Formula & Symmetry & Functional & Result \\
\hline
Cu2NpCl6 & #14 & r2SCAN+rVV10 & electron DOS mass mde 16 m_0; conduction-band effective DOS at 300 K 1.6e+21 per cm³; energy offset of the next same-spin conduction band 0.00 eV; energy of the opposite-spin conduction band minimum above the CBM 0.61 eV; mh* 8.8 m_0; DOS effective mass m*_DOS (holes) 9.2 m_0 \\
Na10SrSi12 & #217 & r²SCAN & electron DOS mass mde 2.3 m_0; conduction-band effective DOS at 300 K 8.6e+19 per cm³; spacing of the two lowest CBs 0.34 eV; mh* 1.9 m_0; DOS effective mass m*_DOS (holes) 4.7 m_0; hole effective density of states (Nv) at 300 K 2.5e+20 per cm³ \\
C4H2Cl2N2S & #14 & r2SCAN+rVV10 & electron DOS mass mde 7.8 m_0; conduction-band effective DOS at 300 K 5.5e+20 per cm³; spacing of the two lowest CBs 0.00 eV; mh* 8.5 m_0; DOS effective mass m*_DOS (holes) 8.8 m_0; hole effective density of states (Nv) at 300 K 6.5e+20 per cm³ \\
Nd6N3S4Br & #62 & r²SCAN & electron DOS mass mde 2.6 m_0; conduction-band effective DOS at 300 K 1.1e+20 per cm³; spacing of the two lowest CBs 0.00 eV; mh* 1.9 m_0; DOS effective mass m*_DOS (holes) 3.8 m_0; hole effective density of states (Nv) at 300 K 1.9e+20 per cm³ \\
K3Tm2SbTe6 & C2/m & r2SCAN+rVV10 & electron DOS mass mde 3.6 m_0; conduction-band effective DOS at 300 K 1.7e+20 per cm³; spacing of the two lowest CBs 0.02 eV; mh* 1.1 m_0; DOS effective mass m*_DOS (holes) 4.8 m_0; hole effective density of states (Nv) at 300 K 2.6e+20 per cm³ \\
YBiF6 & #225 & r²SCAN & electron DOS mass mde 2.8 m_0; conduction-band effective DOS at 300 K 1.2e+20 per cm³; spacing of the two lowest CBs 0.42 eV; mh* 0.91 m_0; DOS effective mass m*_DOS (holes) 2.2 m_0; hole effective density of states (Nv) at 300 K 8e+19 per cm³ \\
RaLaEuZnO5 & Fmmm & r²SCAN & electron DOS mass mde 7.4 m_0; conduction-band effective DOS at 300 K 5e+20 per cm³; energy offset of the next same-spin conduction band 0.01 eV; energy of the opposite-spin conduction band minimum above the CBM 3.58 eV; mh* 1.4 m_0; DOS effective mass m*_DOS (holes) 1.0 m_0 \\
C6H10F6N2Si & #13 & r2SCAN+rVV10 & electron DOS mass mde 5.5 m_0; conduction-band effective DOS at 300 K 3.2e+20 per cm³; spacing of the two lowest CBs 0.10 eV; mh* 7.7 m_0; DOS effective mass m*_DOS (holes) 10 m_0; hole effective density of states (Nv) at 300 K 8e+20 per cm³ \\
In2SnSe4 & P-42m & r2SCAN+rVV10 & electron DOS mass mde 0.64 m_0; conduction-band effective DOS at 300 K 1.3e+19 per cm³; spacing of the two lowest CBs 0.00 eV; mh* 0.72 m_0; DOS effective mass m*_DOS (holes) 2.5 m_0; hole effective density of states (Nv) at 300 K 1e+20 per cm³ \\
CuIn5S8 & #5 & r²SCAN & electron DOS mass mde 0.19 m_0; conduction-band effective DOS at 300 K 2.1e+18 per cm³; spacing of the two lowest CBs 1.00 eV; mh* 1.5 m_0; DOS effective mass m*_DOS (holes) 3.4 m_0; hole effective density of states (Nv) at 300 K 1.5e+20 per cm³ \\
Ti(HPO3)2 & #147 & r2SCAN+U+rVV10 & electron DOS mass mde 16 m_0; conduction-band effective DOS at 300 K 1.6e+21 per cm³; spacing of the two lowest CBs 0.01 eV; mh* 5.0 m_0; DOS effective mass m*_DOS (holes) 15 m_0; hole effective density of states (Nv) at 300 K 1.4e+21 per cm³ \\
Ca3EuI8 & #166 & r2SCAN+rVV10 & electron DOS mass mde 0.78 m_0; conduction-band effective DOS at 300 K 1.7e+19 per cm³; energy offset of the next same-spin conduction band 0.00 eV; energy of the opposite-spin conduction band minimum above the CBM 0.15 eV; DOS effective mass m*_DOS (holes) 33 m_0; hole effective density of states (Nv) at 300 K 4.8e+21 per cm³ \\